Simulation summary

When neutral antisite Ni on the Al sublattice (next to 6 Al, 4 Cu and 4 Ni) in CoNi2CuAl4 (space group P4mm, no. 99) (32-atom cell) is calculated with r2SCAN, the density of states within about 0.4 eV of the Fermi energy is 0.396 states/eV per atom, the spin polarisation in the vicinity of the Fermi level is 4.82 % and the max. atomic spin moment ms is 0.747 Bohr magnetons. When a substitutional Sb impurity at the Bi site in CaScBi2 (space group R-3m, no. 166) (1 in 14) is calculated with PBEsol, the density of states within about 0.4 eV of the Fermi energy is 0.580 states/eV per atom. We ran HSE06 on ordered Sn0.4Ge0.6 (space group Cm, no. 8) and found that its density of states within about 0.4 eV of the Fermi energy is 0.034 states/eV per atom. When a substitutional Br impurity at the Te site (3-fold site) in Sn2Te3 (space group R-3m, no. 166) (1 in 21) is calculated with optB88-vdW, the density of states within about 0.4 eV of the Fermi energy is 0.508 states/eV per atom. When Zr4Zn3Al (space group P4/mmm, no. 123) is calculated with optB88-vdW, the density of states within about 0.4 eV of the Fermi energy is 0.735 states/eV per atom. We ran optB86b-vdW on Pd3AgCu2 (space group P4/mmm, no. 123) and found that its density of states within about 0.4 eV of the Fermi energy is 1.054 states/eV per atom. When Cr2TiHf2N5 (space group Imm2) is calculated with r2SCAN, the density of states within about 0.4 eV of the Fermi energy is 0.355 states/eV per atom, the spin polarisation in the vicinity of the Fermi level is 0.37 % and the max. atomic spin moment ms is 2.803 Bohr magnetons. When a neutral interstitial O atom in Hf3CrAl2C2 (space group P3m1, no. 156) (32-atom cell) is calculated with r2SCAN, the density of states within about 0.4 eV of the Fermi energy is 0.333 states/eV per atom, the spin polarisation in the vicinity of the Fermi level is 10.63 %, the total spin magnetic moment of the cell is 7.802 Bohr magnetons and the max. atomic spin moment ms is 2.188 Bohr magnetons. When a substitutional Zn impurity at the Ir site (14-fold site) in Zr3Ir4 (space group R-3, no. 148) (1 in 16) is calculated with OFR2, the density of states within about 0.4 eV of the Fermi energy is 0.623 states/eV per atom. When LaPd2Ga (space group R-3m, no. 166) is calculated with BEEF-vdW, the density of states within about 0.4 eV of the Fermi energy is 0.593 states/eV per atom. We ran PBEsol on the neutral B vacancy (10-fold site) in Mn6B2Si (space group Immm, no. 71) (36-atom cell) (remark: doubtful) and found that its density of states within about 0.4 eV of the Fermi energy is 1.021 states/eV per atom, its spin polarisation in the vicinity of the Fermi level is 0.75 %, its total spin magnetic moment of the cell is 5.334 Bohr magnetons and its max. atomic spin moment ms is 1.624 Bohr magnetons. We ran LDA on Mg4Pd6BiSb (space group C2/m, no. 12) and found that its density of states within about 0.4 eV of the Fermi energy is 0.333 states/eV per atom. We ran TM on CsCl-type RhIn and found that its density of states within about 0.4 eV of the Fermi energy is 0.473 states/eV per atom. When a substitutional La impurity at the Y site in Y2ZrN3 (space group I4/mmm, no. 139) (1 in 10) is calculated with LDA, the density of states within about 0.4 eV of the Fermi energy is 0.194 states/eV per atom. We ran SOGGA on Ta substituting for Mo in Nb2MoSi2 (space group P4/mbm) (1 in 6) and found that its density of states within about 0.4 eV of the Fermi energy is 0.612 states/eV per atom. We ran rVV10 on a substitutional W impurity at the As site in Sb2AsS2 (space group C2/m, no. 12) (1 in 6) and found that its density of states within about 0.4 eV of the Fermi energy is 0.287 states/eV per atom. We ran BEEF-vdW on PdGa5 (space group I4/mcm, no. 140) (remark: doubtful) and found that its density of states within about 0.4 eV of the Fermi energy is 0.258 states/eV per atom. We ran r2SCAN-L on a neutral Pt vacancy (next to 4 S and 2 Se) in Pt2S2SeTe (space group P2/m) (24-atom cell) and found that its density of states within about 0.4 eV of the Fermi energy is 0.415 states/eV per atom. We ran mBEEF on Co6PdNi (space group P3m1, no. 156) and found that its density of states within about 0.4 eV of the Fermi energy is 0.807 states/eV per atom, its spin polarisation in the vicinity of the Fermi level is -65.04 % and its max. atomic spin moment ms is 1.960 Bohr magnetons. When a substitutional Ni impurity at the Co site (site 2 of 2) in MoCo6Al (space group P-6m2, no. 187) (1 in 18) is calculated with HSE06, the density of states within about 0.4 eV of the Fermi energy is 0.328 states/eV per atom, the spin polarisation in the vicinity of the Fermi level is 13.61 %, the total spin magnetic moment of the cell is 26.31 Bohr magnetons and the max. atomic spin moment ms is 1.804 Bohr magnetons. When neutral antisite Ni on the Ge sublattice (10-fold site) in Ni7Ge4 (space group P-6m2, no. 187) (33-atom cell) is calculated with HSE06, the density of states within about 0.4 eV of the Fermi energy is 0.376 states/eV per atom. When ZrPt2Se3Te3 (space group Cm, no. 8) is calculated with GAM, the density of states within about 0.4 eV of the Fermi energy is 0.348 states/eV per atom. When a neutral N vacancy (next to 6 Ti) in Zr2Ti2CrN5 (space group R3m) (40-atom cell) is calculated with r2SCAN, the density of states within about 0.4 eV of the Fermi energy is 0.353 states/eV per atom, the spin polarisation in the vicinity of the Fermi level is -5.94 %, the total spin magnetic moment of the cell is 9.027 Bohr magnetons and the max. atomic spin moment ms is 2.425 Bohr magnetons. We ran HSE06 on CaSi3 (space group I4/mmm, no. 139) and found that its density of states within about 0.4 eV of the Fermi energy is 0.285 states/eV per atom.